Computed values

When a F(O) center (next to 1 Hf and 1 Zr) in tetragonal ZrHfBa2O6 in P4/mmm, #123 (F doping level: 8.33%) is calculated with r2SCAN+D3(BJ) (remark: doubtful), the net spin moment of the cell is 0.281 μB and the largest spin moment on one atom is 0.036 μB.

When a neutral N(i) center in gallium(III) nitride (GaN) (supercell size: 36 atoms) is calculated with PBE+D3(BJ), the net spin moment of the cell is 1 μB and the largest spin moment on one atom is 0.210 μB.

We ran DFT-r2SCAN on a neutral V(Hf) center in α-NaFeO2-type HfSrN2 (supercell size: 28 atoms) (remark: doubtful: the moment doesn't fit the electron count, so bands are partly filled on this k-mesh) and found that its net spin moment of the cell is 3.549 μB and its largest spin moment on one atom is 0.341 μB.

When In substituting for Pb in tetragonal PbTiO3 in P4mm (1 in 6) is calculated with DFT-r2SCAN, the net spin moment of the cell is 1 μB and the largest spin moment on one atom is 0.183 μB.

We ran PBE+D3(BJ) on a neutral H(i) center in monoclinic Si2GeO6 in C2, #5 (supercell size: 36 atoms) and found that its net spin moment of the cell is 1 μB and its largest spin moment on one atom is 0.769 μB.

When a neutral Mo(i) center in cubic Fe3Mo3N in Fd-3m, #227 (supercell size: 28 atoms) is calculated with DFT-HSE06 (remark: not the ground state), the net spin moment of the cell is 29.49 μB and the largest spin moment on one atom is 2.848 μB.

When a neutral H(i) center in B3 beryllium selenide (supercell size: 54 atoms) is calculated with revPBE+D3(BJ) (remark: doubtful: the moment doesn't fit the electron count, so bands are partly filled on this k-mesh), the net spin moment of the cell is 0.752 μB and the largest spin moment on one atom is 0.184 μB.

We ran DFT-PBE on a N(S) center (site 3 of 3) in orthorhombic ordered SnS1.5Se0.5 in Imm2, #44 (substituted fraction x = 1/12) and found that its net spin moment of the cell is 0.998 μB and its largest spin moment on one atom is 0.533 μB.

We ran DFT-PBE on a neutral In vacancy (site 2 of 2) in InAlGaN3 in Pmm2 (24-atom cell) and found that its net spin moment of the cell is 3 μB and its largest spin moment on one atom is 0.468 μB.

When a Cs(Sr) center in cubic ordered Ba0.25Sr0.75F2 in Pm-3m, #221 (substituted fraction x = 1/6) is calculated with DFT-PBEsol, the net spin moment of the cell is 1 μB and the largest spin moment on one atom is 0.078 μB.

We ran DFT (LDA) on a neutral P vacancy in Al2PAs in R3m (under +1.2% of biaxial strain in the (0001) plane ({111} on the underlying cubic axes), 28-atom cell) and found that its net spin moment of the cell is 1 μB and its largest spin moment on one atom is 0.200 μB.

We ran DFT-PBE on a Zn(Co) center (4-fold site) in orthorhombic AlCo2O4 in Imma, #74 (substituted fraction x = 1/8) and found that its net spin moment of the cell is 3.003 μB and its largest spin moment on one atom is 2.457 μB.

When a S(Cl) center in rock-salt cesium chloride in Fm-3m, #225 (substituted fraction x = 1/16) is calculated with DFT (LDA), the net spin moment of the cell is 1 μB and the largest spin moment on one atom is 0.938 μB.

When a neutral Li(i) center in cubic aluminium fluoride (AlF3) in Pm-3m, #221 (supercell size: 32 atoms) is calculated with mBJ (remark: doubtful), the net spin moment of the cell is 0.407 μB and the largest spin moment on one atom is 0.014 μB.

We ran mBJ on a neutral H vacancy (2-fold site) in MgH2 in Imma (72-atom cell) and found that its net spin moment of the cell is 1 μB and its largest spin moment on one atom is 0.061 μB.

We ran DFT-PBEsol on a neutral N(i) center in tetragonal ordered Sc0.5Al0.5N in P4/mmm, #123 (supercell size: 32 atoms) (remark: doubtful: the moment doesn't fit the electron count, so bands are partly filled on this k-mesh) and found that its net spin moment of the cell is 0.886 μB and its largest spin moment on one atom is 0.117 μB.

We ran DFT-PBEsol on a neutral V(O) center (4-fold site) in tetragonal TiHfSr2O6 in I4/m, #87 (supercell size: 30 atoms) (remark: doubtful) and found that its net spin moment of the cell is 0.428 μB and its largest spin moment on one atom is 0.066 μB.

We ran PBE+D3(BJ) on a neutral B vacancy (site 1 of 3) in AlBN2 in Cm (36-atom cell) (remark: doubtful) and found that its net spin moment of the cell is 3 μB.

When a neutral V(Fe) center in tetragonal sodium ferrite (NaFeO2) in P41212, #92 (supercell size: 32 atoms) is calculated with DFT-PBEsol, the net spin moment of the cell is 1.999 μB and the largest spin moment on one atom is 3.378 μB.

We ran DFT-r2SCAN on a neutral V(P) center (site 2 of 2) in cubic magnesium phosphide (Mg3P2) in Ia-3, #206 (supercell size: 40 atoms) and found that its net spin moment of the cell is 0.919 μB and its largest spin moment on one atom is 0.030 μB.

We ran PBE+D4 on Sb substituting for Se (site 3 of 4) in InGa3Se4 in P3m1 (under -1% of biaxial strain in the (0001) plane, 6.25% Sb) (remark: doubtful: the moment doesn't fit the electron count, so bands are partly filled on this k-mesh) and found that its net spin moment of the cell is 0.556 μB and its largest spin moment on one atom is 0.322 μB.

We ran r2SCAN+D3(BJ) on a neutral Ge(Mg) center in trigonal magnesium germanium nitride (MgGeN2) in P3m1, #156 (supercell size: 36 atoms) (remark: doubtful) and found that its net spin moment of the cell is 0.001 μB.

When a neutral Sn(i) center in vacancy-ordered double perovskite cesium tin(IV) chloride (supercell size: 36 atoms) is calculated with DFT-PBE (remark: doubtful: the moment doesn't fit the electron count, so bands are partly filled on this k-mesh), the net spin moment of the cell is 1 μB and the largest spin moment on one atom is 0.102 μB.

When a Cd(Al) center (site 1 of 2) in tetragonal Al2InScN4 in I-4, #82 (biaxial ε∥ = -1% on (001), 25% Cd) is calculated with DFT (LDA), the net spin moment of the cell is 0.991 μB and the largest spin moment on one atom is 0.229 μB.